First-principles data

| Crystal | Space group | System | Theory | Remark | Result |
|---|---|---|---|---|---|
| K3OI | Pm-3m | I vacancy | DD-RSH-CAM | - | (+1/0) CTL above the VBM 2.35 eV; (+1/0) CTL below the CBM 1.88 eV; (0/−1) CTL above the VBM 3.44 eV; (0/−1) CTL below the CBM 0.80 eV |
| ZnO | - | As-for-Zn substitution (AsZn) | r2SCAN with HSE06 band edges | further charges may be stable | (+3/+1) CTL above the VBM 1.61 eV; (+3/+1) CTL below the CBM 0.92 eV |
| Zr2Fe3Ge | P63/mmc | (10-10) surface, ending in half a plane of Ge over 2 Fe | r2SCAN | - | atom-projected moment m of the Fe atoms closest to the surface 2.77 μB; atom-projected moment m of the Zr atoms closest to the surface 0.56 μB |
| Ge3Te2Se(10-10) surface | P3m1, No. 156 | terminated by half a plane of GeTe over GeSe, from the bulk band edges | HSE06 | - | electron affinity (EA) 4.01 eV |
| Cs2MoS4 | Pnma | (100) surface, ending in CsS over CsS2, from the bulk band edges | HSE06 | - | electron affinity (EA) 3.08 eV |
| Ba2Sc2(B2O5)(BO3)2 | C2/c, No. 15 | N-for-O substitution (NO), reduced coordinates (0, 0.58, 0.25), position 4e | r2SCAN with HSE06 band edges | - | zero-phonon energy for electron capture at a centre of charge 0 3.20 eV; relaxation energy E_rel (electron capture, initial charge 0) 1.20 eV; average phonon energy for electron capture in charge state 0 96 meV; classical activation energy for non-radiative electron capture by a centre of charge 0 0.84 eV; emission maximum assuming radiative electron capture by a center of charge 0 2.01 eV; luminescence band width at 300 K for capture of an electron by the defect with charge 0 0.82 eV |
| MgCuAl2(100) surface | Cmcm, No. 63 | terminated by MgCuAl2 over MgCuAl2 | r2SCAN | - | surface energy 1.34 J m-2 |
| SrZrO3 | Pnma | F on O's site, site 4c at 0.48 0.25 0.57 | r2SCAN with HSE06 band edges | further charges may be stable | no. of unpaired e⁻ (charge +1) 0.00; no. of unpaired e⁻ (charge 0) 1 |